DFT results

Compound & Space group & System & Theory & Unit-cell parameter a [Å] & Average bond length at the dopant site (12 nearest neighbors) [Å] & Atomic volume change ΔΩ/Ω$_0$ [%] \\
\hline
L12 TiPt$_3$ & Pm-3m & Pd$_\text{Pt}$, substitution level 1/24 & r2SCAN & 3.920 & 2.768 & -0.098 \\